Computed values

2H-VTe₂ by r2SCAN+rVV10 => computed band gap 0.09 eV
tetragonal NbCd₈GaSn₄Ge₂P₁₆ in #82, spin-unpolarized by r2SCANh => computed band gap 1.27 eV
triclinic SrLa₈Sc₇O₂₄ in #2 by HSE06 => computed band gap 0.55 eV
tetragonal Pb₁₆Ti₁₅VO₄₈ in #139 by r2SCANh => computed band gap 2.09 eV
rhombohedral Sb₂SiSe₄ in #166 by HSE06 => computed band gap 0.18 eV
chalcopyrite-type ZnSiP₂ by HSE06+D3 => computed band gap 1.91 eV; vs lab value: band gap 2.07 eV (chalcopyrite, 298 K, pseudodirect, possibly indirect)
cubic Ta₃Ga₂N in #213 by HSE06 => computed band gap 0.00 eV
rhombohedral Ta₃MoS₈ in #160 by r2SCAN+rVV10 => computed band gap 0.00 eV
cubic Dy₂Ho₂Ir₃ in #199, spin-unpolarized by r2SCAN (remark: 4f levels left out) => computed band gap 0.00 eV
monoclinic CsAg₂BiS₃ in #14 by G0W0 with spin-orbit coupling => computed band gap 1.34 eV
orthorhombic NbPdB in #62 by r2SCAN => computed band gap 0.00 eV
rhombohedral LaBi₃Te₆ in #160 by HSE06 => computed band gap 0.99 eV
trigonal Na₃ScBr₆ in #163 by G0W0 with spin-orbit coupling => computed band gap 6.32 eV
tetragonal Mo₂O₅ in #82 by HSE06 => computed band gap 0.00 eV
Mg2Ag6Ga in P-62m by r2SCAN+rVV10 => computed band gap 0.00 eV
orthorhombic CsCuO in #63 by an optimally tuned hybrid with spin-orbit coupling => computed band gap 3.00 eV
rhombohedral BiFeO3 in R3c by r2SCANh => computed band gap 3.17 eV
orthorhombic VRuP in #62, spin-unpolarized by r2SCAN => computed band gap 0.00 eV
monoclinic Cu₂SiSe₃ in #9 by DD-r2SCANH with spin-orbit coupling => computed band gap 1.25 eV
cubic BaPuO₃ by r2SCAN+rVV10 => computed band gap 1.11 eV
triclinic Hf₇Ti₁₆IrO₄₈ in #1 by HSE06 => computed band gap 1.91 eV
triclinic Cu₁₆Al₁₅SbSe₁₆S₁₆ in #1, spin-unpolarized by r2SCANh => computed band gap 1.90 eV
tetragonal KY(SeO₄)₂ in #82 by r2SCAN => computed band gap 4.41 eV
triclinic LaGd₇Ni₈O₁₆ in #2 by HSE06 => computed band gap 2.56 eV